Calculated properties

bare (0001) face of beta-Si₃N₄, C atom (bonded to 3 H and N; C-N 1.50 Å) of intact adsorbed Sn(NMe2)4, coverage 0.67 × 10¹⁴ cm⁻² | r2SCAN ΔSCF on r2SCAN+rVV10 geometries (remark: its lab check passed, but had no case like this; the surface is metastable, as it has a lower form) | C 1s BE (vs. E_vac of the adsorbate-free surface, one-point calibration to experiment): 290.55 eV
hydroxylated monoclinic ZrO2(001), with 7.5 bridging OH per nm², C atom (in C12H29N3Ta; bonded to N and 3 C) of the adsorbed product of the step O-H* + Ta(NtBu)(NEt2)3 → O-Ta(NtBu)(NEt2)2* + HNEt2, coverage 0.93 per nm² | r2SCAN ΔSCF on r2SCAN+rVV10 geometries (remark: its lab check passed, but had no case like this; the product may have lower forms) | C 1s BE (vs. E_vac of the adsorbate-free surface, one-point calibration to experiment): 290.52 eV
a-Al₂O₃ (7.2 OH/nm²), C atom (in C12H31MoN4; bonded to 3 H and N; C-N 1.47 Å) of reacted Mo(NtBu)2(NMe2)2 (turned into C12H31MoN4 (with H from the slab, on O)), coverage 0.45 × 10¹⁴ cm⁻² | HSE06 ΔSCF on r2SCAN+rVV10 geometries (remark: its lab check passed, but had no case like this; one small patch, and a learned potential made the glass; the surface is metastable, as it has a lower form; other products may be lower) | C 1s BE (vs. E_vac of the adsorbate-free surface, one-point calibration to experiment): 291.61 eV
pristine copper (111) substrate, C atom (in C4H10AlO; bonded to 3 H and Al) of the adsorbed product of the step AlMe2(OiPr) → AlMe(OiPr)* + Me*, coverage 1.14 × 10¹⁴ cm⁻² | r2SCAN ΔSCF on r2SCAN+rVV10 geometries (remark: its lab check passed, but had no case like this; the product may have lower forms; the hole is probably overscreened in this small cell) | C 1s binding energy (referenced to the Fermi level, calibrated to one measured line): 283.65 eV
Si(100)-p(2×2) (clean, buckled dimers), C atom (bonded to 3 H and Pt; C-Pt 2.05 Å) of intact adsorbed Pt(MeCp)Me3, coverage 0.85 × 10¹⁴ cm⁻² | HSE06 ΔSCF on r2SCAN+rVV10 geometries (remark: its lab check passed, but had no case like this; partly dissociated, with a bond stretched by over 18%; at best metastable, as a reacted form is lower) | C 1s BE (vs. E_vac of the adsorbate-free surface, one-point calibration to experiment): 288.74 eV
adsorbate-free cubic-phase TaN(100) with structural distortion, C atom (bonded to H, 2 C and Mg, and to Ta of the surface; C-C 1.57 to 1.63 Å, C-Mg 2.20 Å, C-surface Ta 2.38 Å; one of 2 alike) of intact adsorbed MgCp2, coverage 0.65 × 10¹⁴ cm⁻² | r2SCAN ΔSCF on r2SCAN+rVV10 geometries (remark: its lab check passed, but had no case like this; the thin slab distorts; the surface is metastable, as it has a lower form; partly dissociated, with a bond stretched by over 18%; the slab is probably too thin, so it may be 0.4 eV off) | C 1s binding energy (referenced to the Fermi level, calibrated to one measured line): 284.18 eV
H-terminated Ge(100)-(2×1) (one H per dimer atom), C atom (in C9H17N2Zr; bonded to 3 H and N; one of 4 alike) of the adsorbed product of the step Ge-H* + ZrCp(NMe2)3 → Ge-Zr(C5H5)(NMe2)2* + HNMe2, coverage 0.78 × 10¹⁴ cm⁻² | r2SCAN ΔSCF on r2SCAN+rVV10 geometries (remark: its lab check passed, but had no case like this; the product may have lower forms) | C 1s BE (vs. E_vac of the adsorbate-free surface, one-point calibration to experiment): 290.51 eV
pristine Cu₂O(111), C atom (bonded to 3 H and O) of intact adsorbed MeOH, coverage 0.81 × 10¹⁴ cm⁻² | PBEsol ΔSCF on r2SCAN+rVV10 geometries (remark: its lab check passed, but had no case like this; another termination may be more stable; the surface is metastable, as it has a lower form; includes a rearrangement of the slab; less sure, as electrons probably drifted into a level that the hole pulls down) | C 1s BE (vs. E_vac of the adsorbate-free surface, one-point calibration to experiment): 291.92 eV
hydroxylated (001) surface of anatase TiO₂ with 4.7 terminal OH groups per nm², C atom (bonded to 2 H, O and C) of intact adsorbed BuOH, coverage 0.78 × 10¹⁴ cm⁻² | PBEsol ΔSCF on r2SCAN+rVV10 geometries (remark: the real surface's full reconstruction is left out) | C 1s BE (vs. E_vac of the adsorbate-free surface, one-point calibration to experiment): 292.01 eV
surface-fluorinated monoclinic HfO₂(001) bearing 7.6 bridging fluorine atoms per square nanometer, C atom (bonded to 2 H, C and S) of intact adsorbed EtSH, coverage 0.95 × 10¹⁴ cm⁻² | HSE06 ΔSCF on r2SCAN+rVV10 geometries (remark: its lab check passed, but had no case like this; one of several forms of this termination; the surface is metastable, as it has a lower form) | C 1s BE (vs. E_vac of the adsorbate-free surface, one-point calibration to experiment): 291.27 eV
low-cristobalite SiO₂ (101) facet carrying trimethylsilyloxy groups at 2.4/nm² and OH at 2.4/nm², C atom (in a molecule with no bond to the surface; bonded to N and 2 C; C-N 1.35 Å, C-C 1.40 to 1.41 Å) of intact adsorbed benzotriazole, coverage 0.61 × 10¹⁴ cm⁻² | PBEsol ΔSCF on r2SCAN+rVV10 geometries (remark: its lab check passed, but had no case like this; one of several forms of this termination) | C 1s BE (vs. E_vac of the adsorbate-free surface, one-point calibration to experiment): 291.03 eV
bare Ta(110), C atom (bonded to O and 2 C, and to Ta of the surface; one of 2 alike) of intact adsorbed hexafluoroacetylacetone (enol), coverage 0.81 per nm² | r2SCAN ΔSCF on r2SCAN+rVV10 geometries (remark: its lab check passed, but had no case like this) | C 1s binding energy (referenced to the Fermi level, calibrated to one measured line): 285.88 eV
bare TiN(100), C atom (in CH3Cl2Si; bonded to 3 H and Si) of reacted SiMeCl3 (split into CH3Cl2Si (on Ti) and Cl (on Ti)), coverage 0.86 per nm² | RPBE ΔSCF on r2SCAN+rVV10 geometries (remark: its lab check passed, but had no case like this; other products may be lower; the hole is probably overscreened in this small cell; a charge-transfer final state, so the main line may lie higher) | C 1s binding energy (referenced to the Fermi level, calibrated to one measured line): 284.59 eV
fluorinated wurtzite ZnO(101̄0) with 11.9 F per nm², C atom (in C2H6In; bonded to 3 H and In; C-In 2.13 Å) of reacted InMe3 (split into C2H6In (on F and O) and CH3 (on Zn)), coverage 0.75 × 10¹⁴ cm⁻² | r2SCAN ΔSCF on r2SCAN+rVV10 geometries (remark: its lab check passed, but had no case like this; the surface is metastable, as it has a lower form; other products may be lower) | C 1s BE (vs. E_vac of the adsorbate-free surface, one-point calibration to experiment): 289.91 eV
amorphous Ta2O5 with 4.7 OH per nm², C atom (bonded to 2 O and C) of intact adsorbed acetic acid, coverage 0.79 per nm² | HSE06 ΔSCF on r2SCAN+rVV10 geometries (remark: its lab check passed, but had no case like this; one small patch, and a learned potential made the glass; the surface is metastable, as it has a lower form; at best metastable, as a reacted form is lower; less sure, as electrons probably drifted into a level that the hole pulls down) | C 1s BE (vs. E_vac of the adsorbate-free surface, one-point calibration to experiment): 294.57 eV
pristine ruthenium (0001) substrate, C atom (bonded to 2 H, C and Si) of intact adsorbed (3-aminopropyl)triethoxysilane, coverage 0.63 × 10¹⁴ cm⁻² | r2SCAN ΔSCF on r2SCAN+rVV10 geometries (remark: its lab check passed, but had no case like this) | C 1s binding energy (referenced to the Fermi level, calibrated to one measured line): 284.53 eV
pristine GaAs(110), C atom (bonded to H and 2 C; one of 2 alike) of intact adsorbed MgCp2, coverage 0.74 × 10¹⁴ cm⁻² | PBEsol ΔSCF on r2SCAN+rVV10 geometries (remark: its lab check passed, but had no case like this; partly dissociated, with a bond stretched by over 18%) | C 1s BE (vs. E_vac of the adsorbate-free surface, one-point calibration to experiment): 288.83 eV
clean C54-TiSi₂(001), C atom (in C6O5W; bonded to O and W; C-O 1.15 Å, C-W 2.00 Å; one of 2 alike) of reacted W(CO)6 (split into C6O5W (on Si and Ti) and O (on Si and Ti)), coverage 0.64 × 10¹⁴ cm⁻² | r2SCAN ΔSCF on r2SCAN+rVV10 geometries (remark: its lab check passed, but had no case like this; the thin slab distorts; the surface is metastable, as it has a lower form; other products may be lower; a charge-transfer final state, so the main line may lie higher) | C 1s binding energy (referenced to the Fermi level, calibrated to one measured line): 286.21 eV
pristine molybdenum (110) substrate, C atom (bonded to H, 2 C and Co, and to Mo of the surface; one of 2 alike) of intact adsorbed CoCp2, coverage 0.89 × 10¹⁴ cm⁻² | PBEsol ΔSCF on r2SCAN+rVV10 geometries (remark: its lab check passed, but had no case like this; partly dissociated, with a bond stretched by over 18%) | C 1s binding energy (referenced to the Fermi level, calibrated to one measured line): 284.41 eV
bare GaN(10-10), C atom (bonded to 3 H and Al; one of 2 alike) of intact adsorbed AlMe3, coverage 1.01 per nm² | PBEsol ΔSCF on r2SCAN+rVV10 geometries (remark: its lab check passed, but had no case like this; partly dissociated, with a bond stretched by over 18%; at best metastable, as a reacted form is lower) | C 1s BE (vs. E_vac of the adsorbate-free surface, one-point calibration to experiment): 288.46 eV
bare Al(111), C atom (in C2H5; bonded to 3 H and C) of reacted GaEt3 (split into C4H10Ga (on Al) and C2H5 (on Al)), coverage 0.91 per nm² | PBEsol ΔSCF on r2SCAN+rVV10 geometries (remark: its lab check passed, but had no case like this; other products may be lower) | C 1s binding energy (referenced to the Fermi level, calibrated to one measured line): 284.46 eV
AlN (0001) face with adsorbed fluorine (F/top-layer Al atomic ratio = 0.75), C atom (bonded to O, and to Al of the surface) of intact adsorbed CO, coverage 1.00 × 10¹⁴ cm⁻² | PBEsol ΔSCF on r2SCAN+rVV10 geometries (remark: its lab check passed, but had no case like this; the slab has an unscreened polarization field; the slab's own field lowers the top's lines by roughly 0.55 eV against the substrate's; a bond of the surface opens; less sure, as electrons probably drifted into a level that the hole pulls down) | C 1s BE (vs. E_vac of the adsorbate-free surface, one-point calibration to experiment): 295.14 eV
clean Si₀.₅Ge₀.₅(100)-p(2×2) with buckled dimers, C atom (bonded to 3 C) of intact adsorbed Ru(EtCp)2, coverage 0.82 × 10¹⁴ cm⁻² | r2SCAN ΔSCF on r2SCAN+rVV10 geometries (remark: its lab check passed, but had no case like this; one random arrangement of the alloy; partly dissociated, with a bond stretched by over 18%; less sure, as electrons probably drifted into a level that the hole pulls down) | C 1s BE (vs. E_vac of the adsorbate-free surface, one-point calibration to experiment): 289.15 eV
bare (010) face of beta-Ga₂O₃, C atom (in C3H9Si; bonded to 3 H and Si; one of 3 alike) of reacted SiHMe3 (split into C3H9Si (on O) and H (on Ga)), coverage 0.73 × 10¹⁴ cm⁻² | PBEsol ΔSCF on r2SCAN+rVV10 geometries (remark: its lab check passed, but had no case like this; the surface is metastable, as it has a lower form; other products may be lower) | C 1s BE (vs. E_vac of the adsorbate-free surface, one-point calibration to experiment): 289.79 eV